DFT results

With LDA, we obtain for ZnWO4 (space group P2/c) (remark: the highest polar mode's) a TO phonon frequency at Γ of 854 cm^-1. Calculations on B1 BaSe with HSE06+D3 yield a TO phonon frequency at Γ of 117 cm^-1. As measured, it has a zone-centre TO phonon of 100 cm⁻¹. Calculations on scheelite O$_4$SrW with PBE+D3 (remark: the highest polar mode's) yield a TO phonon frequency at Γ of 788 cm^-1. Calculations on anatase (O$_2$Ti) with r²SCANh (remark: the highest polar mode's) yield a TO phonon frequency at Γ of 431 cm^-1. Calculations on hexagonal CdSe with revPBE (remark: the highest polar mode's) yield a TO phonon frequency at Γ of 149 cm^-1. In the lab, it shows a zone-centre TO phonon of 172 cm⁻¹ (wurtzite, single crystal, E1). Calculations on perovskite KMgF3 (space group Pm-3m) with revPBE+D3 (remark: the highest polar mode's) yield a TO phonon frequency at Γ of 437 cm^-1. Calculations on rock-salt IRb (space group Fm-3m, no. 225) with revPBE yield a TO phonon frequency at Γ of 52.9 cm^-1. As measured, it has a zone-centre TO phonon of 75 cm⁻¹ (infrared reflectivity oscillator fit). Calculations on perovskite CoF$_3$K (space group Pm-3m, no. 221) with optB88-vdW (remark: the highest polar mode's) yield a TO phonon frequency at Γ of 421 cm^-1. Calculations on B1 ClRb with revTPSS yield a TO phonon frequency at Γ of 102 cm^-1. When ClRb (Fm-3m) is measured, the zone-centre TO phonon is 119 cm⁻¹ (far-infrared spectroscopy). Calculations on Co$_3$O$_4$ (space group Fd-3m, no. 227) with B3LYP (remark: the highest polar mode's) yield a TO phonon frequency at Γ of 655 cm^-1. Calculations on Si with vdW-DF3-opt2 yield a TO phonon frequency at Γ of 507 cm^-1 and a LO phonon frequency at Γ of 507 cm^-1. Experiment gives it a zone-centre TO phonon of 518 cm⁻¹ (diamond, k = 0) and a zone-centre LO phonon of 508 cm⁻¹ (diamond, 290 K). With SCAN, we obtain for zinc-blende ZnS (space group F-43m) a TO phonon frequency at Γ of 272 cm^-1. Experimentally, it has a zone-centre TO phonon of 274 cm⁻¹ (cubic, 300 K).